First-principles data

Compound; Case; Method; Remark; k_t² [%]
wurtzite Al0.67Sc0.33N containing 8.33 at.% boron relative to total cations; unstressed, disorder represented by a single Al28Sc16B4N48 quasirandom cell; DFT-LDA; the same calculation in r2SCAN+rVV10 missed its lab check; 18.6
wurtzite ZnO with Be on 16.7% of the cation sites; stress-free, one quasi-random Zn40Be8O48 cell; DFT-LDA; not checked against measurements; 6.2
wurtzite GaN with Mg on 8.33% of the cation sites and Ti on 8.33% of the cation sites; stress-free, one quasi-random Ga40Mg4Ti4N48 cell; GGA-PBEsol; not checked against measurements; 2.5
Li/Sc co-substituted wurtzite ZnO with cation-site fractions of 4.17% Li and 4.17% Sc; unstressed, disorder represented by a single Zn44Li2Sc2O48 quasirandom cell; GGA-PBEsol; not checked against measurements; 8.3